Calculated properties

| Formula | Space group | System | measured | Functional | Remark | Result |
|---|---|---|---|---|---|---|
| Ta4CuAgGa2 intermetallic | Pm | - | - | r2SCAN | - | crystallographic density Dx 12.96 g/cm^3; mean nearest-neighbour (NN) spacing 2.697 angstrom; unit cell dimension a 4.369 angstrom; b 3.490 angstrom; c-axis lattice parameter 8.703 angstrom; lattice parameter β (conventional cell) 92.85 deg |
| Al4Te3Se3 | Cm | - | - | HSE06 | - | crystallographic density Dx 3.954 g/cm^3; mean nearest-neighbour (NN) spacing 2.473 angstrom; unit cell dimension a 13.06 angstrom; b 7.423 angstrom; c-axis lattice parameter 7.420 angstrom; lattice parameter β (conventional cell) 121.8 deg |
| InGaNAs | Pm | - | - | r2SCAN | - | crystallographic density Dx 6.011 g/cm^3; mean nearest-neighbour (NN) spacing 2.186 angstrom; unit cell dimension a 6.567 angstrom; b 3.683 angstrom; c-axis lattice parameter 9.371 angstrom; lattice parameter β (conventional cell) 90.27 deg |
| La2Mn2CSi2 | C2/m | - | - | PBEsol | - | crystallographic density Dx 6.197 g/cm^3; mean nearest-neighbour (NN) spacing 2.203 angstrom; unit cell dimension a 11.02 angstrom; b 4.032 angstrom; c-axis lattice parameter 7.194 angstrom; lattice parameter β (conventional cell) 130.2 deg |
| Pd4Ni3Ga intermetallic | I4/mmm | - | - | PBEsol | - | crystallographic density Dx 10.78 g/cm^3; mean nearest-neighbour (NN) spacing 2.594 angstrom; unit cell dimension a 3.841 angstrom; c-axis lattice parameter 14.02 angstrom; average distance from the Pd site to its 12 nearest neighbors 2.639 angstrom |
| AuGeSb | F-43m | uniaxial strain ε = +1% along [110] | - | r2SCAN | - | crystallographic density Dx 9.247 g/cm^3; mean nearest-neighbour (NN) spacing 2.824 angstrom; shortest Au–neighbor distance in the first coordination shell 2.821 angstrom; maximum distance from Au to its first-shell neighbors 2.853 angstrom; average transverse strain -0.433 % |
| RhCo intermetallic | R-3m | - | - | PBEsol | - | crystallographic density Dx 11.00 g/cm^3; mean nearest-neighbour (NN) spacing 2.567 angstrom; unit cell dimension a 2.604 angstrom; c-axis lattice parameter 12.48 angstrom; d_min(Rh–any atom) 2.567 angstrom |
| TaNbSe | I4mm | - | - | r²SCAN+D3(BJ) | - | crystallographic density Dx 10.48 g/cm^3; mean nearest-neighbour (NN) spacing 2.708 angstrom; unit cell dimension a 4.772 angstrom; c-axis lattice parameter 19.64 angstrom |
| Pd2Pt2Cu intermetallic | Cmcm | - | - | r2SCAN | - | crystallographic density Dx 15.40 g/cm^3; mean nearest-neighbour (NN) spacing 2.673 angstrom; unit cell dimension a 3.885 angstrom; b 18.89 angstrom; c-axis lattice parameter 3.916 angstrom; average distance from the Pt site to its 12 nearest neighbors 2.746 angstrom |
| Al6N5Sb | R3 | - | - | HSE06 | - | crystallographic density Dx 3.898 g/cm^3; mean nearest-neighbour (NN) spacing 1.964 angstrom; unit cell dimension a 5.724 angstrom; c-axis lattice parameter 15.93 angstrom; average distance from the Sb site to its 4 nearest neighbors 2.456 angstrom |
| CuSnZn2O4 (copper tin zinc oxide) | Imm2 | - | - | rev-vdW-DF2 | - | crystallographic density Dx 4.954 g/cm^3; mean nearest-neighbour (NN) spacing 2.010 angstrom; unit cell dimension a 5.542 angstrom; b 5.545 angstrom; c-axis lattice parameter 8.224 angstrom; average distance from the Cu site to its 4 nearest neighbors 1.963 angstrom |
| ZrAuIn intermetallic | P-42m | - | - | r2SCAN | - | crystallographic density Dx 9.572 g/cm^3; mean nearest-neighbour (NN) spacing 2.819 angstrom; unit cell dimension a 6.585 angstrom; c-axis lattice parameter 6.450 angstrom |
| zirconium diselenide (ZrSe2) | R-3m | - | ZrSe2 (P-3m1): density = 5.47 g/cm³ | r²SCAN+D3(BJ) | - | crystallographic density Dx 5.262 g/cm^3; mean nearest-neighbour (NN) spacing 2.690 angstrom; unit cell dimension a 3.789 angstrom; c-axis lattice parameter 18.98 angstrom; average distance from the Zr site to its 6 nearest neighbors 2.690 angstrom |
| Ba2CaN2 (barium calcium nitride) | I4/mmm | - | - | r2SCAN | - | crystallographic density Dx 4.396 g/cm^3; mean nearest-neighbour (NN) spacing 2.458 angstrom; unit cell dimension a 4.112 angstrom; c-axis lattice parameter 15.31 angstrom; average distance from the Ca site to its 2 nearest neighbors 2.281 angstrom |
| Sn7Si4C3 | R3m | - | - | r2SCAN | - | crystallographic density Dx 5.259 g/cm^3; mean nearest-neighbour (NN) spacing 2.303 angstrom; unit cell dimension a 3.590 angstrom; c-axis lattice parameter 83.10 angstrom; first-shell ⟨d⟩ at the Sn site 2.755 angstrom |
| NaLiHfTeO6 | R3 | - | - | HSE06 | - | crystallographic density Dx 5.708 g/cm^3; mean nearest-neighbour (NN) spacing 1.988 angstrom; unit cell dimension a 5.332 angstrom; c-axis lattice parameter 15.31 angstrom; average distance from the Hf site to its 6 nearest neighbors 2.084 angstrom |
| ErPdAs2 (erbium palladium arsenide) | P4/nmm | - | - | PBEsol | not the ground state | crystallographic density Dx 9.452 g/cm^3; mean nearest-neighbour (NN) spacing 2.720 angstrom; unit cell dimension a 3.978 angstrom; c-axis lattice parameter 9.405 angstrom; average distance from the Er site to its 12 nearest neighbors 3.037 angstrom |
| KAuC2N2 | R-3m | - | KAuC2N2 (R-3): density = 3.45 g/cm³ (298 K) | HSE06 | - | crystallographic density Dx 3.211 g/cm^3; mean nearest-neighbour (NN) spacing 1.586 angstrom |
| MgCd2Te3 (magnesium cadmium telluride) | P3m1 | - | - | PBEsol | - | crystallographic density Dx 5.153 g/cm^3; mean nearest-neighbour (NN) spacing 2.799 angstrom; unit cell dimension a 4.583 angstrom; c-axis lattice parameter 11.20 angstrom; average distance from the Te site to its 4 nearest neighbors 2.804 angstrom |
| NiCo2Cu2Al | Imm2 | - | - | r2SCAN | - | crystallographic density Dx 7.917 g/cm^3; mean nearest-neighbour (NN) spacing 2.356 angstrom; unit cell dimension a 4.061 angstrom; b 4.828 angstrom; c-axis lattice parameter 7.075 angstrom; average distance from the Ni site to its 11 nearest neighbors 2.510 angstrom |
| FePd4Co4 intermetallic | C2/m | - | - | PBEsol | - | crystallographic density Dx 10.50 g/cm^3; mean nearest-neighbour (NN) spacing 2.512 angstrom; unit cell dimension a 8.210 angstrom; b 3.719 angstrom; c-axis lattice parameter 7.797 angstrom; lattice parameter β (conventional cell) 107.6 deg |
| P2Te2S | R-3m | - | - | HSE06+D3 | - | crystallographic density Dx 5.144 g/cm^3; mean nearest-neighbour (NN) spacing 2.615 angstrom; unit cell dimension a 3.720 angstrom; c-axis lattice parameter 28.21 angstrom; average distance from the P site to its 6 nearest neighbors 2.621 angstrom |
| Ba10N4SeS3 | P1 | - | - | HSE06 | - | crystallographic density Dx 4.780 g/cm^3; mean nearest-neighbour (NN) spacing 2.694 angstrom; unit cell dimension a 7.986 angstrom; b 8.002 angstrom; c-axis lattice parameter 10.13 angstrom; first-shell ⟨d⟩ at the Ba site 3.052 angstrom |
| HfTi7B4N4 | Cm | - | - | r2SCAN | - | crystallographic density Dx 6.120 g/cm^3; mean nearest-neighbour (NN) spacing 1.982 angstrom; unit cell dimension a 6.356 angstrom; b 6.093 angstrom; c-axis lattice parameter 8.731 angstrom; lattice parameter β (conventional cell) 100.5 deg |
| ScTiCu4In2 | I4mm | - | - | r2SCAN | - | crystallographic density Dx 7.474 g/cm^3; mean nearest-neighbour (NN) spacing 2.670 angstrom; unit cell dimension a 6.406 angstrom; c-axis lattice parameter 12.49 angstrom |
| MnNi2Bi intermetallic | P4/mmm | - | - | r2SCAN | - | crystallographic density Dx 10.56 g/cm^3; mean nearest-neighbour (NN) spacing 2.721 angstrom; unit cell dimension a 4.084 angstrom; c-axis lattice parameter 3.595 angstrom; average distance from the Bi site to its 12 nearest neighbors 2.776 angstrom |
| Sc2Ni3MnGe4 (scandium nickel manganese germanide) | P-4m2 | - | - | PBEsol | - | crystallographic density Dx 6.904 g/cm^3; mean nearest-neighbour (NN) spacing 2.434 angstrom; unit cell dimension a 3.816 angstrom; c-axis lattice parameter 10.10 angstrom; average distance from the Sc site to its 16 nearest neighbors 3.045 angstrom |
| AgSc2AlO5 (silver scandium aluminum oxide) | P3m1 | - | - | r²SCAN+rVV10 | - | crystallographic density Dx 4.745 g/cm^3; mean nearest-neighbour (NN) spacing 2.049 angstrom; unit cell dimension a 3.108 angstrom; c-axis lattice parameter 12.75 angstrom; average distance from the Ag site to its 3 nearest neighbors 2.366 angstrom |
| AgZn5 intermetallic | I4/mcm | - | - | r2SCAN | - | crystallographic density Dx 7.428 g/cm^3; mean nearest-neighbour (NN) spacing 2.572 angstrom; unit cell dimension a 6.219 angstrom; c-axis lattice parameter 10.05 angstrom; first-shell ⟨d⟩ at the Zn site 2.757 angstrom |
| HfSi3C4 | Amm2 | - | - | r2SCAN | - | crystallographic density Dx 5.505 g/cm^3; mean nearest-neighbour (NN) spacing 1.919 angstrom; unit cell dimension a 3.191 angstrom; b 6.466 angstrom; c-axis lattice parameter 9.088 angstrom; average distance from the Hf site to its 4 nearest neighbors 2.090 angstrom |
| Mg2Cu2PAs | P-6m2 | - | - | r2SCAN | - | crystallographic density Dx 4.814 g/cm^3; mean nearest-neighbour (NN) spacing 2.492 angstrom; unit cell dimension a 3.982 angstrom; c-axis lattice parameter 7.072 angstrom; average distance from the Mg site to its 12 nearest neighbors 2.901 angstrom |
| Cd3N (cadmium nitride) | P-6m2 | - | - | PBEsol | - | crystallographic density Dx 8.340 g/cm^3; mean nearest-neighbour (NN) spacing 2.520 angstrom; unit cell dimension a 3.276 angstrom; c-axis lattice parameter 7.524 angstrom; first-shell ⟨d⟩ at the Cd site 2.885 angstrom |